Calculated properties

MACE-MPA-0 (machine-learned potential) run on MnSe (space group #194), biaxial ε_∥ = +1.2%, (11-20) plane (remark: not the ground state) finished: energy relative to the unstrained cell = 1.707 meV/atom, mean in-plane stress, positive in tension = 1.128 GPa
PET-OMat-S (machine-learned potential) run on MoCrSb4 (space group P2/m) finished: shear modulus (Hill average) = 34.56 GPa, Young's modulus (Hill average) = 85.14 GPa
GGA-PBEsol run on Mg10GeBi (space group #5), biaxial ε_∥ = +2.4%, (001) plane finished: calculated band gap = 0.00 eV
GGA-PBE run on Nb3CN2 (space group #164) (remark: doubtful: it includes the strain energy of another functional's geometry) finished: formation energy = -0.91 eV/atom
rSCAN run on WSTe, atomically thin sheet (remark: doubtful) finished: ionization potential = 5.45 eV
MACE-MPA-0 (machine-learned potential) run on LaGeNO2 (space group #51) finished: formation energy = -1.88 eV/atom
EAM (force field) run on Ni3Co3Fe2 (space group #115) finished: lowest optical phonon at the zone centre (negative if imaginary) = 146.7 cm⁻¹
GGA-PBE run on MgCd2Se3 (space group #119) finished: volume = 28.6 Å³/atom